crystal	case	functional	remark	Δz of S from the topmost clean-surface atoms (positive outward) [Å]	minimum S–Ni interatomic distance [Å]	Bader effective charge of S [e]
Ni-terminated δ-Ni2Si(100) slab with S in a subsurface interstitial position	b<a<c axes, S at 1.9 atoms per nm², lowest-energy site in the 2.15–4.3 Å depth range	rev-vdW-DF2	a host atom moved far off its site; metastable, as a structure with a displaced host atom lies over 1 eV lower	-4.77	2.06	-0.68